{"compound": "a-In-Zn-O (cation ratio In:Zn = 1:3)", "system": "Zn atom (bonded to 4 O; to 5 O without the defect; 2.65 Å from the defect) at interstitial H (charge -1; as a hydroxyl; nearest metals Zn at 2.5 Å, Zn at 2.6 Å, Zn at 2.7 Å, Zn at 2.7 Å and Zn at 2.8 Å)", "method": "r2SCAN", "remark": "not checked against measurements; a learned potential made the glass; it may ionize in a larger cell; metals trap two of the electrons, and in HSE06 such forms are almost never as stable as charge +1; includes a lasting rearrangement of the glass; without the cell's charged background, about 0.2 eV higher per unit of positive charge; with the core hole its sign may differ", "Zn 1s XPS binding energy shift (initial-state approximation) referenced to the mean of all Zn sites in the defect-free film [eV]": -0.40, "defect-induced initial-state shift in the Zn 1s binding energy of the same atom [eV]": -0.18}
{"compound": "amorphous Ga-Zn oxide (Ga:Zn = 1:5)", "system": "Zn atom (bonded to 4 O; 3.47 Å from the defect) at an O vacancy holding one H (charge +1; as H on metal; the missing O was bonded to 1 Ga and 3 Zn; nearest metals Zn at 1.9 Å, Ga at 2.0 Å, Zn at 2.0 Å, Zn at 2.4 Å and Zn at 3.1 Å)", "method": "r2SCAN", "remark": "not checked against measurements; a learned potential made the glass; without the cell's charged background, about 0.2 eV higher per unit of positive charge; with the core hole its sign may differ", "Zn 1s XPS binding energy shift (initial-state approximation) referenced to the mean of all Zn sites in the defect-free film [eV]": 0.14, "defect-induced initial-state shift in the Zn 1s binding energy of the same atom [eV]": 0.20}